DFT results

[GGA-PBEsol] LiBiTi2O6 (space group Pmm2): static permittivity = 25.2